First-principles data

trigonal FeY₂NaO₄ (#164) was studied in r2SCAN+U, where its largest site-resolved magnetic moment equals 2.80 μB, its magnetisation μ_0M equals 0.00 T and its energy of the lowest non-ferromagnetic order relative to the ferromagnetic state equals -23 meV per magnetic atom.
Within r2SCAN+U, triclinic Cr₃Li₅O₈ (#1) is found to have a largest site-resolved magnetic moment of 2.32 μB and a magnetisation μ_0M of 0.61 T.